## Rb2Na(CO3)F in C2
HSE06 hybrid DFT results
computed band gap: 5.56 eV

## Zr5Ru19P12 in P-62m
r2SCAN meta-GGA results
compression modulus: 251 GPa

## FeRh4Ga5 in P4/mmm
PBEsol+DMFT at 600 K with a fixed double counting results
magnetic-ion share of the DMFT DOS at the gap edge where that share is smaller (0 if gapless or if a wide band sets the gap): 0.00 %

## Gd2S3-type Sc2O3
HSE06 hybrid DFT results
computed smallest valence-to-conduction band separation at the same k-point: 3.97 eV
lab value: Sc2O3 (cubic, Ia-3): band gap = 6.0 eV

## Ta2WOs in Fm-3m
r2SCAN meta-GGA results
E_form: -0.35 eV per atom

## AlSiP in R3m
derived from diffusion Monte Carlo on cohesion (with LDA's fixed nodes) and from the RPA on formation and cohesion (on r2SCAN's orbitals) results
RPA underestimation of the cohesive energy: 0.15 eV per atom

## Ti2GaC MAX phase in P6_3/mmc
r2SCAN+DMFT at 600 K with a fixed double counting, paramagnetic results
energy gap from paramagnetic DMFT: 0.0 eV
m*/m_band (DMFT): 1.12
DMFT electronic specific heat coefficient per formula unit: 3.0 mJ/(mol K²)
instantaneous on-site magnetic moment m_inst (DMFT): 1.53 μB
DMFT persistent local moment: 0.06 μB

## Sc6TeO12 in R-3, element: O
GIPAW in r2SCAN-L, on the structure from r2SCAN results
site-averaged isotropic shift δ_iso of ¹⁷O: 358 ppm
greatest oxygen-17 NMR shielding span: 154 ppm

## KCuO2 in Cmcm
r2SCAN meta-GGA results
compression modulus: 41 GPa

## Re2C in P6_3/mmc, (10-10) surface
r2SCAN meta-GGA results
surface formation energy: 3.84 J m-2

## Eu2IrGa3 in Cm
r2SCAN meta-GGA results
E_form: -0.64 eV per atom

## tetragonal GeS2 in I-42d
AFQMC on cohesion (with the RPA's size correction) results
atomisation energy per atom calculated with AFQMC: 3.784 eV per atom
correlation share of E_coh: 48 %
lab value: GeS2 (phase not stated): cohesive energy = 3.63 eV per atom (heats of formation)

## MnV2O4 in Fd-3m, (111) surface
r2SCAN meta-GGA results
surface formation energy: 1.53 J m-2

## Y2Mo2O7 in I41/a
r2SCAN+U results
compression modulus: 195 GPa

## Hg2Cd2ZnTe5 in I-4m2
G₀W₀@r2SCAN (with r2SCAN's spin-orbit coupling added) results
smallest direct bandgap in single-shot GW (G₀W₀) with spin–orbit effects: 0.65 eV
computed difference between the direct and fundamental band gaps (G0W0+SOC): 0.00 eV

## NiThO3 in Pnma
r2SCAN+U results
computed smallest valence-to-conduction band separation at the same k-point: 3.94 eV

## SrCa(O2)2 in C2/m
HSE06 hybrid DFT results
computed band gap: 4.87 eV

## As2S5 in Fdd2
r2SCAN+rVV10 results
density ρ: 2.73 g cm⁻³
decomposition energy (negative if stable): 39 meV atom⁻¹
E_coh: 3.16 eV per atom

## Ba2LaFe3O9 in P4/mmm, double counting: following, kelvin: 600
PBEsol+DMFT at 600 K results
magnetic-ion share of the DMFT DOS at the gap edge where that share is smaller (0 if gapless or if a wide band sets the gap): 0.00 %

## ZnTe in F-43m
r2SCAN meta-GGA results
compression modulus: 50 GPa
lab value: bulk modulus = 51 GPa (cubic ZnS type, mean cation polyhedral modulus, equals crystal's by symmetry)

## Mn3Si in Fm-3m
r2SCAN meta-GGA results
E_form: -0.20 eV per atom
lab value: formation enthalpy = -137 kJ/mol, or -0.356 eV/atom (298 K)

## CaV2O5 in Pmmn
r2SCAN+U results
highest magnetic moment on any atom: 0.71 μB
magnetization: 0.00 T
energy of the lowest non-ferromagnetic order relative to the ferromagnetic state: -14.7 meV per magnetic atom

## Ti6O2N in P-31m
r2SCAN meta-GGA results
computed band gap: 0.00 eV

## Lu2FeAl3 in R-3m, (12-32) surface
r2SCAN meta-GGA results
electron work function: 3.74 eV

## FeSbO4 in Cmmm
HSE06 hybrid DFT results
E_form: -1.55 eV per atom

## K2ZnH4 in Pnma
r2SCAN meta-GGA results
compression modulus: 19 GPa

## Ti2GeN in P6_3/mmc, (10-11) surface
r2SCAN meta-GGA results
surface formation energy: 1.71 J m-2

## PdSe2I in Pmma
optB86b-vdW results
computed band gap: 0.00 eV

## KC6O3NH4 in P2_1/c
HSE06+D3 results
E_form: -0.59 eV per atom

## Ti4Ni4Ge7 in I4/mmm, (411) surface, non-spin-polarized
DFT (PBEsol) results
electron work function: 4.63 eV

## NiAsO3 in R3, start: HSE06
spin-polarised G₀W₀@HSE06 (with r2SCAN+U's spin-orbit coupling added) results
E_g (HSE06+G0W0+SOC): 4.01 eV
conduction-band-edge exchange splitting ΔE_ex (G₀W₀/HSE06 + SOC): 0.00 eV
energy of the lowest unoccupied d state above the CBM (G0W0 on HSE06, with SOC): 0.54 eV

## TiNb2C2 in R-3m
isotropic Eliashberg theory in r2SCAN results
r2SCAN superconducting transition temperature from isotropic Eliashberg theory: 0.0 K